crystal  symmetry  method  resistivity times mean free path along worst axis [×10⁻¹⁶ Ω m²]
HfTi2B6  P6/mmm  DFT-r2SCAN  26.1
ErV2Ga4  I4/mmm  DFT-r2SCAN  42.2